Calculated properties

compound  space group  case  functional  remark  formation energy [eV per atom]
TiC3O8  Cmmm  -  r2SCAN meta-GGA  -  -0.24
SbVS4  P63/mmc  spins ferromagnetic  DFT-LDA  doubtful: it includes the strain energy of another functional's geometry  -0.52
intermetallic Fe9PtNi2  P4/mmm  -  DFT (PBEsol)  -  0.02
cobalt nickel oxide (CoNi2O3)  P-3m1  -  DFT (PBE)  doubtful  -0.53
Ta2Si3C3Sn2  R3m  -  SevenNet-0 (machine-learned potential)  doubtful: it includes the strain energy of another functional's geometry  0.34
intermetallic SrAlGa  P-6m2  -  DFT (PBEsol)  -  -0.37
tungsten tin selenide (WSn3Se8)  P-3m1  -  PET-OMat-S (machine-learned potential)  doubtful: it includes the strain energy of another functional's geometry  -0.25
magnesium cadmium manganese oxide (MgCdMnO3)  P3m1  -  DFT (PBEsol)  -  -1.62
Bi2TeSe  P3m1  -  PET-OMAD-S (machine-learned potential)  doubtful: it includes the strain energy of another functional's geometry  -0.25
AlGa7P8  P-6m2  -  PBE+D3(BJ)  -  0.09
PbGeO2  P4/nmm  -  SevenNet-l3i5 (machine-learned potential)  doubtful: it includes the strain energy of another functional's geometry  -1.04
InSbTe4  Cmmm  -  DFT (PBE)  -  0.12
hafnium ruthenium titanium oxide (HfRuTi2O8)  P2  -  DFT (PBE)  -  -2.53
SbBiNAs  R3m  -  LAK  doubtful: it includes the strain energy of another functional's geometry  0.58
PbSi2C2Sn  P3m1  -  rSCAN  doubtful: it includes the strain energy of another functional's geometry  0.47
W2GeSi3  Cm  -  PET-OMAD-S (machine-learned potential)  -  -0.33